First-principles data

With PBEsol on HSE06 geometries, we obtain for a Zr_{Hf}-N_{O} pair in baddeleyite-type hafnium(IV) oxide (charge 0, spin 1/2, on the O site with 3 Hf at a mean 2.08 Å, about C1 symmetry, nucleus: O with 1 Zr at 2.04 Å and 2 Hf at 2.05 to 2.15 Å, 2.79 Å from the atom with the most spin) (remark: this charge is never the stable one; the sign means little, as η is near 1) a C_Q(¹⁷O) of 0.71 MHz.

With r2SCAN on HSE06 geometries, we obtain for a La_{Al}-C_{Al} pair in alpha-aluminum(III) oxide (charge 0, spin 1/2, about C1 symmetry, nucleus: O with 1 C at 1.34 Å, 2 Al at 1.90 to 2.10 Å and 1 La at 2.19 Å, 1.34 Å from the atom with the most spin) a C_Q(¹⁷O) of -8.45 MHz and a net spin within the atom's Voronoi cell of 0.066 electrons.

With r2SCAN on HSE06 geometries, we obtain for a H_{i}-Ge_{Y} pair in cubic yttrium sesquioxide (space group Ia-3) (charge -1, spin 1/2, on the Y site with 6 O at a mean 2.28 Å, about C1 symmetry, nucleus: O with 1 H at 0.99 Å and 3 Y at 2.28 to 2.38 Å, 3.23 Å from the atom with the most spin) (remark: this charge is never the stable one) a C_Q(¹⁷O) of -6.99 MHz and a net spin within the atom's Voronoi cell of 0.041 electrons.

Calculations on a Li_{i}-Li_{Ga} pair in monoclinic gallium sesquioxide (charge 0, spin 1/2, on the Ga site with 4 O at a mean 1.84 Å, about C1 symmetry, nucleus: O with 3 Ga at 1.85 to 1.99 Å, 2.5 Å from the atom with the most spin) with r2SCAN on HSE06 geometries (remark: a lower, rearranged state exists) yield a C_Q(¹⁷O) of 2.63 MHz and a net spin within the atom's Voronoi cell of 0.168 electrons.

Calculations on a W_{Hf}-Si_{Hf} pair in ordered Hf0.5Zr0.5O2 (space group Pc) (polar orthorhombic phase, Hf and Zr in alternate (001) planes, charge +1, spin 1/2, about C1 symmetry, nucleus: O with 1 W at 1.87 Å and 2 Zr at 2.09 to 2.16 Å, 1.87 Å from the atom with the most spin) with r2SCAN on HSE06 geometries yield a C_Q(¹⁷O) of 2.71 MHz and a net spin within the atom's Voronoi cell of 0.013 electrons.